DFT-PBEsol run on orthorhombic SrGa2Se2Te2 in Cccm, constrained to the BaGa2Se2Te2 lattice (remark: without LO-TO splitting) finished: highest zone-center phonon frequency = 254 cm⁻¹